We ran r2SCAN+rVV10 on the reaction O-H* + SiCl4 → O-SiCl3* + HCl (first ligand exchange) on hydroxylated wurtzite ZnO(0001) bearing 5.6 bridging OH groups per nm² (1.08 nm² supercell) (remark: the polar slab has an unscreened field; the saddle covers only part of the step) and found that its H-Cl distance at the transition state (a bond that the reaction forms) is 2.17 Å, its Si-O distance at the transition state (a bond that the reaction forms) is 1.64 Å, its O-H distance at the transition state (a bond that the reaction breaks) is 0.98 Å and its Si-Cl distance at the transition state (a bond that the reaction breaks) is 2.77 Å.